CuAu-I ordered InGaAs₂, Vac(As)–Sn(In), In and Ga in alternate (001) planes (the real alloy is mostly random), charge 0, atom: As with 2 Ga at 2.49 to 2.50 Å, 1 In at 2.65 Å and 1 Sn at 2.73 Å, 2.7 Å from the defect / DFT-r2SCAN / ground-state q_Bader(As) -0.68 e / change in As Bader charge relative to the perfect crystal 0.01 e
bare, unpassivated (110) InAs, surface As atom (bonded to 3 In, and to Hf of the adsorbate; 0.4 Å below the adsorbate-free surface's top heavy atom) beside the adsorbed product of the step HfCl4 → HfCl3* + Cl*, coverage 0.64 × 10¹⁴ cm⁻² / r2SCAN on r2SCAN+rVV10 geometries (remark: the product may have lower forms) / Bader atomic charge q(As) in the electronic ground state -1.02 e / final-state Bader charge of As, including the core-hole charge -0.95 e
iron (Im3̄m), decohesion at a (100) layer of arsenic atoms substituting for iron, 1 As per 4 primitive in-plane unit cells (planar density 3.22 × 10¹⁴ cm⁻²), electrically neutral cell, fracture plane between layers 1.39 Å apart, As inside the crystal before fracture / DFT-PBEsol / Bader charge on As -0.41 e / shortest As-Fe interatomic distance 2.446 Å / atomic magnetic moment of arsenic 0.08 Bohr magnetons / out-of-plane expansion at the sheet 0.07 Å
zinc-blende AlAs (F-43m), Si on Al's site next to a vacancy of Al, charge -2, atom: As with 1 Si at 2.33 Å and 2 Al at 2.46 Å, 2.3 Å from the defect / DFT-r2SCAN (remark: leaves out electrons in basins with no nucleus) / ground-state q_Bader(As) -1.35 e / change in As Bader charge relative to the perfect crystal 0.64 e
zincblende gallium arsenide (F4̄3m), Hᵢ–Ga(As), defect charge of -1 / DFT-r2SCAN / q_Bader(As) for one atom 3.9 Å from the defect center -0.66 e / Ga Bader charge averaged over 2 atoms located 4.2 Å from the center of the defect 0.67 e / q_Bader(As) for one atom 4.3 Å from the defect center -0.67 e / As Bader charge averaged over 2 atoms located 4.5 Å from the center of the defect -0.67 e